HSE06-D3(BJ)//r2SCAN+rVV10 predicts that the reaction Y-O-H* + SiH3(NiPr2) → Y-O-SiH3* + HNiPr2 (next cycle's ligand exchange; following O-H* + YCp3 → O-Y(C5H5)2* + CpH and then O-Y(C5H5)2* + H2O → O-Y(C5H5)(OH)* + CpH and then O-Y(C5H5)(OH)* + H2O → O-Y(OH)2* + CpH; the grafted Y is bonded to three O and one OH of the surface) on α-cristobalite SiO2(101) with a single-silanol density of 4.9 nm⁻² (1.63 nm² cell) (remark: r2SCAN+rVV10 missed its lab check on barriers; a barrierless path may exist; a surface group had already gained or lost an atom, unlike in the equation; the reference surface relaxed to a lower form; the starting fragment isn't quite the equation's) has an activation energy from the adsorbed state of 0.53 eV, an ETS relative to the separated reactants of -0.29 eV, an Ea,rev (from adsorbed products) of 1.05 eV and an effective barrier with desorption included (largest climb from any state to a later one along the reaction path) of 0.53 eV.
rev-vdW-DF2 gives cyclo[CH2CH2CH2CH2CH] adsorbed on Al-terminated NiAl(100) a minimum bond length from adsorbed-species carbon to surface aluminum of 2.03 angstrom and a longest intra-adsorbate C-C bond length of 1.55 angstrom.
RPBE at r2SCAN's lattice predicts that the N(O)–V(Al) pair in theta-aluminum(III) oxide (charge 0, at a 3-fold site of O, Cs symmetry, local vibrational mode: the only one, mainly a stretch of O-N) (remark: its lab check passed, but had no case like this) has a harmonic wavenumber of 1324 cm-1.
r2SCAN molecular dynamics gives the recoil ejection of Br from the surface of hydroxylated monoclinic HfO2(001), with 7.6 bridging OH per nm², then modified (OH replaced by Br: 0.9 per nm²) (kick along the outward normal to the Br atom, which has 1 Br-Hf bond to the surface and is outermost, 1.06 nm² cell at 0 K) (remark: not checked against measurements; it probably comes clear as an ion, and the cost of making it neutral is counted; from the kinematics of one elastic head-on hit from behind, so not a sputtering threshold) a He ion energy required to give the threshold recoil in a head-on elastic collision of 31.3 eV, a Ne ion energy required to give the threshold recoil in a head-on elastic collision of 8.82 eV, an Ar ion energy required to give the threshold recoil in a head-on elastic collision of 6.39 eV, a Kr ion energy required to give the threshold recoil in a head-on elastic collision of 5.68 eV, a Xe ion energy required to give the threshold recoil in a head-on elastic collision of 6.04 eV and an incident e⁻ energy at the onset of ejection by direct momentum transfer of 176 keV.
HSE06 on r2SCAN geometries predicts that a Zn atom (bonded to 4 O; 3.61 Å from the defect) at an O vacancy with one H 3.7 Å away (charge -1; as H on metal; the missing O was bonded to 1 In and 2 Zn; the metals nearest to the vacant site are Zn at 1.7 Å, In at 1.8 Å, Zn at 1.8 Å, Zn at 3.0 Å and In at 3.4 Å) in amorphous In-Zn-O with In:Zn = 2:1 (remark: such values missed their lab check; a learned potential made the glass; it may ionize in a larger cell; metals trap two of the electrons, and in HSE06 such forms are almost never as stable as charge +1) has a ⁶⁷Zn quadrupole coupling constant (C_Q) of 13.9 MHz.
hybrid DFT (HSE06) gives Mo(Zn) in wurtzite zinc monoxide [P63mc] (charge +3, spin 1/2, about Cs symmetry, nucleus: O with 3 Zn at 1.95 to 1.98 Å and 1 Mo at 2.16 Å, 2.16 Å from the atom with the most spin) a smallest-magnitude principal value of the ¹⁷O hyperfine tensor of -1.31 MHz, an intermediate-magnitude principal value of the ¹⁷O hyperfine tensor of 3.84 MHz, a ¹⁷O principal hyperfine coupling constant (largest in magnitude) of 4.88 MHz and a core spin-polarisation contribution to A_iso(¹⁷O) of 0.06 MHz.
r2SCAN on HSE06 geometries gives the Sc(Ga)–F(i) pair in wurtzite gallium mononitride (charge 0, spin 1/2, about Cs symmetry, nucleus: Ga with 4 N at 1.95 to 1.96 Å, 2.7 Å from the atom with the most spin) (remark: this charge is never the stable one; the isotropic part lacks core polarization; in a test radical the isotropic part was over 25% off the all-electron value) a Fermi contact term for ⁶⁹Ga of -24.9 MHz and a dipolar hyperfine coupling T(⁶⁹Ga) (A∥ = A_iso + 2T) of 0.61 MHz.
hybrid DFT (HSE06) gives diffusion of interstitial silver in wurtzite beryllium monoxide [P63mc] (path: the lowest for long-range travel within one plane, charge 0) (remark: not checked against measurements) a migration barrier of 1.61 eV.
rev-vdW-DF2 predicts that the dissociation of adsorbed HCOOH into adsorbed CHOH and O on N(CH3)2-precovered Mo(321) (3.6 N(CH3)2 per nm²) (1.11 nm² cell) (remark: this method missed its lab check on clean surfaces' barriers; an adsorbed state may be short-lived) has an Ea,rev (from separately adsorbed products) of 1.43 eV.
DFT (r2SCAN) gives an O atom (bonded to 1 Ga and 2 Zn; 3.37 Å from the defect) at interstitial H (charge -1; as a hydroxyl; nearest metals Ga at 2.5 Å, Zn at 2.5 Å, In at 3.0 Å, In at 3.0 Å and Ga at 3.0 Å) in amorphous mixed oxide of indium, gallium and zinc in the atomic proportions 1:3:6 (remark: not checked against measurements; a learned potential made the glass; it may ionize in a larger cell; metals trap two of the electrons, and in HSE06 such forms are almost never as stable as charge +1; without the cell's charged background, about 0.2 eV higher per unit of positive charge; with the core hole its sign may differ) an O 1s XPS binding energy shift (initial-state approximation) referenced to the mean of all O sites in the defect-free film of -0.23 eV and a ΔEB(O 1s, initial state) with respect to the same site in the defect-free cell of -0.04 eV.
PBEsol ΔSCF on r2SCAN+rVV10 geometries predicts that a C atom (bonded to 3 H and N; one of 4 alike) of intact adsorbed W(NtBu)2(NMe2)2 on pristine iridium (111) substrate (coverage 0.63 per nm²) (remark: its lab check passed, but had no case like this) has a C 1s binding energy (referenced to the Fermi level, calibrated to one measured line) of 284.84 eV.
TASK on r2SCAN geometries gives crystalline InGaZnO4 (R3m) containing 4.9×10²⁰ cm⁻³ of substitutional W on 4% of the In positions (crystal with Ga and Zn in separate layers, periodic array of neutral dopants, at the undoped r2SCAN lattice, site symmetry 3m, no spin-orbit coupling) (remark: not checked against measurements; dopant states pin the Fermi level, so the carrier count is an estimate) a W contribution to the conduction band minimum of 14 % and an exchange splitting of the conduction band minimum (minority minus majority spin) of 0.086 eV.
G0W0@ωB97X-D3(BJ)//ωB97X-D3(BJ) predicts that gaseous ZrCl3(dmae) (name: trichloro(2-dimethylaminoethoxo)zirconium) (remark: not checked against measurements) has a binding energy of occupied level 1 counted down from the HOMO, degenerate levels counted once of 10.8 eV, a binding energy of occupied level 2 counted down from the HOMO, degenerate levels counted once of 11.1 eV, a binding energy of occupied level 3 counted down from the HOMO, degenerate levels counted once of 11.4 eV, a binding energy of occupied level 4 counted down from the HOMO, degenerate levels counted once of 11.6 eV, a binding energy of occupied level 5 counted down from the HOMO, degenerate levels counted once of 11.9 eV and a binding energy of occupied level 6 counted down from the HOMO, degenerate levels counted once of 12.0 eV.
r2SCAN+rVV10 predicts that the reaction Ga-O + H2S → Ga-SH + H-O of one molecule with one Ga-O bond in Ga2O3 (amorphous) (at one 1.91 Å bond picked for a low transition state, with the attacked Ga bonded to 5 O, and the leaving O to 3 Ga at angles of 120° and 121° to the bond, in the product) (remark: a learned potential made the glass; other bonds change too; the attacked bond doesn't fully break) has a net charge on the attacked Ga by Bader partitioning of 1.86 e, a partial charge (Bader) on the leaving O of -1.29 e, a Bader charge on the S atom of the molecule of -0.45 e and a Bader charge on the transferred H atom of 0.62 e.
harmonic transition-state theory on optB88-vdW//rev-vdW-DF2 predicts that the reaction Si3H8* → SiH3SiH2* + SiH3* on Si-terminated Mo3Si(110) precovered with 3.0 CO per nm² (1.35 nm² cell) (remark: the same calculation in rev-vdW-DF2 missed its lab check on clean surfaces' barriers; it may split as it lands) has a log10 of the forward rate constant in s⁻¹ at 200 °C of 8.1, a log10 of the forward rate constant in s⁻¹ at 300 °C of 9.0 and a log10 of the forward rate constant in s⁻¹ at 400 °C of 9.6.
RPBE gives Ni at the (11-24)[1-100] symmetric tilt grain boundary in hcp Ru (1.55 solute atoms per nm²) (remark: the same calculation in r2SCAN missed its lab check) a most negative segregation energy among the sites, from the most stable site in bulk Ru (negative = attractive) of -0.34 eV.
rev-vdW-DF2 gives an ordered monolayer of the amine C18H39N (R-NH2 → RNH2*, R = octadecyl) on bare tetragonal SrTiO3(001), SrO-ended (4.95 molecules per nm², 3 per cell) (remark: this kind of calculation missed its lab check; such tilts were far too large) a tail tilt ⟨θ⟩ from the surface normal of 32.7 degrees.
ωB97M-V/C-PCM//B3LYP-D4 gives the hydrolysis of the Si-H bond of SiH2(GeH3)-H (a cluster model of SiGe) by water assisted by NH3 in aqueous solution (3 further explicit waters, etchant at 1 mol/L, associative path) (remark: this method missed its lab check) a ΔG‡(25 °C, largest rise from reactants or any earlier minimum) of 101.1 kJ/mol and a log10(k_Eyring/s⁻¹) per bond at 25 °C with 1 mol/L etchant of -4.9.
DFT (r2SCAN) predicts that an O atom (bonded to 3 Ga and 1 Zn; 2.94 Å from the defect) at interstitial H (charge +1; as a hydroxyl; nearest metals Zn at 2.4 Å, Ga at 2.4 Å, Ga at 2.5 Å, Zn at 2.6 Å and Ga at 2.7 Å) in amorphous Ga-Zn-O with Ga:Zn = 2:1 (remark: such values missed their lab check; a learned potential made the glass) has an oxygen-17 quadrupolar coupling C_Q of 4.01 MHz and a quadrupolar asymmetry parameter ηQ of 0.32.
r2SCAN on HSE06 geometries predicts that Si on Zr's site next to a vacancy of O in monoclinic ZrO2 [P21/c] (charge -1, spin 1/2, on the O site with 3 Zr at a mean 2.09 Å, about C1 symmetry, nucleus: Zr with 6 O at 2.03 to 2.31 Å and 1 Si at 2.77 Å, 2.77 Å from the atom with the most spin) (remark: the isotropic part lacks core polarization; in a test radical the isotropic part was over 25% off the all-electron value) has an anisotropic component (A∥ − A_iso)/2 of the ⁹¹Zr hyperfine tensor of -9.28 MHz.
rev-vdW-DF2 gives a 5-atom Pd cluster on bare Si(100), with buckled dimers (p(2×2)) (lowest form found, unreacted with the surface) (remark: the same calculation in r2SCAN+rVV10 missed its lab check; an atom lies within the surface; includes the cost of raising sunken adatoms to the surface; the intact adatom is only metastable; rests on an intact structure that is metastable against reacting with the surface; the flat form isn't level) an average adatom–adatom binding energy per atom of the cluster, isolated-adatom reference (positive = attractive) of 0.24 eV and a reaction energy for cluster(N) → cluster(N−1) + isolated adatom, all adsorbed of 0.38 eV.
r2SCAN on r2SCAN+rVV10 geometries predicts that a surface Al atom (bonded to 6 Al, and to O of the adsorbate; 0.4 Å above the adsorbate-free surface's top heavy atom) beside intact adsorbed AlMe2(OiPr) on bare Al(111) (coverage 0.91 per nm²) has an Al Bader charge (ground state) of 0.79 e and a q_Bader(Al) with the core hole (hole charge included) of -0.41 e.
LC-ωPBE-D3(BJ)/SMD//B3LYP-D4 gives the aqueous cleavage of the In-As bond of In(OH)2(H2O)-AsH2 (a cluster model of InAs) by HF (6 further explicit waters, etchant at 1 mol/L, an alternative to the lowest path found, a path on which the metal first binds the new group) (remark: this method missed its lab check; rough, as a constrained structure stands in for a saddle; the metal has fewer neighbors than in many solids, so may react far more easily than its film; the metal may hold too few waters; ωB97M-V's barriers on metals are below measured ones) a ΔG‡(25 °C, largest rise from reactants or any earlier minimum) of 73.8 kJ/mol.
harmonic transition-state theory on RPBE//rev-vdW-DF2 predicts that CH3OH* → CH3* + OH* on CO-precovered Rh(211) (9.4 CO/nm²) (1.07 nm² cell) (remark: the reactant is unbound in this method, so this means little) has a log10 of the forward rate constant in s⁻¹ at 200 °C of -11.0, a log10 of the forward rate constant in s⁻¹ at 300 °C of -6.9 and a log10 of the forward rate constant in s⁻¹ at 400 °C of -4.0.
r2SCAN+rVV10 gives the etch step (*N)2(*NH)SiF + HF(g) → (*N)(*NH)SiF2 + *NH (HF breaking the Si-N back bond (to *N)) on amorphous Si3N4 slab bearing 4.3 NH2 and 4.3 NH per square nanometer of surface (at the Si that starts bonded to F at 1.61, N at 1.70, N at 1.78 and N at 1.82 Å, whose 1.78 Å bond breaks, 1.16 nm² cell) (remark: this method missed its lab check on barriers; a higher saddle may lie on the way; a proton is already shared or passed in the adsorbed state; its edge-sharing tetrahedra may be unusually reactive; one patch of a glass that a learned potential made; one site of one small amorphous model; the surface is metastable, as it has a lower form) an activation energy from the adsorbed state of 1.43 eV.
r2SCAN+rVV10 predicts that Cl2 adsorbed on bare bixbyite Y2O3(111) (coverage 0.52 per nm², intact) (remark: at best metastable, as a reacted form is lower in r2SCAN+rVV10) has a total Bader charge summed over the adsorbate atoms, net of nuclear charge of -0.37 e and a VL shift upon adsorption of 0.59 eV.
DFT (r2SCAN) gives the S(N)–Ti(Al) pair in w-aluminium nitride (in its lowest form at each charge) (remark: not checked against measurements) a lowest principal elastic dipole moment at charge 0 (positive sign: defect expands the lattice) of 19.0 eV, an intermediate principal elastic dipole component, charge 0 (sign convention: positive = expansive) of 24.6 eV and an elastic dipole tensor, max. principal value (q = 0, > 0 for expansion) of 24.6 eV.
DFT (r2SCAN) gives an O atom (bonded to 2 Ga and 1 Zn; 2.88 Å from the defect) at an O vacancy (charge 0; the missing O was bonded to 3 Ga; nearest metals Ga at 1.5 Å, Ga at 1.7 Å, Ga at 2.9 Å, Ga at 3.0 Å and Zn at 3.5 Å) in amorphous Ga-Zn-O with Ga:Zn = 5:1 (remark: such values missed their lab check; a learned potential made the glass) an oxygen-17 quadrupolar coupling C_Q of 5.12 MHz and a quadrupolar asymmetry parameter ηQ of 0.17.
r2SCAN on r2SCAN+rVV10 geometries predicts that the reaction Nb-O + HCl → Nb-Cl + H-O of one molecule with one Nb-O bond in Nb2O5 (amorphous) (at one 2.09 Å bond picked for a low transition state, with the attacked Nb bonded to 5 O, and the leaving O to 2 Nb at an angle of 127° to the bond) (remark: the same calculation in r2SCAN+rVV10 missed its lab check on reaction energies; a learned potential made the glass; other bonds change too; the search is unsure in glasses with a metal; the molecule falls apart with no barrier; the attacked bond doesn't fully break) has an energy change on reaction, starting from the free gas and the gas-free glass (negative when favoured) of -0.85 eV.
rev-vdW-DF2 gives the band of the bend of OH bonded to Si (3 modes per cell) at the reacting site before the step O-H* + SiMe3(NMe2) → O-SiMe3* + HNMe2 on OH/4H-SiC(0001) (1 ML, Si on-top sites) (1.0 nm² cell) (remark: not checked against measurements; an idealized termination) an IIR per cell (E ⊥ surface) of 86 km/mol.
rev-vdW-DF2 gives Al/Ru-terminated RuAl(110) with adsorbed RuCl4 (remark: this method missed its lab check) an adsorbate binding energy (negative = attractive) of -5.91 eV and a ΔEf (vs. Ru(s), HCl(g), H2(g)) of -3.99 eV.
DFT (r2SCAN) gives H_O (one H on an O site) in amorphous In-Sn-Zn oxide with In:Sn:Zn = 1:1:1 (charge +1, with H bonded to Sn at 1.73 Å, and 2.60 Å from the nearest O) (remark: a learned potential made the glass; this method's wavenumbers just missed their lab check) a maximum harmonic vibrational wavenumber of H of 1773 cm-1 and a Bader charge of H of -0.37 e.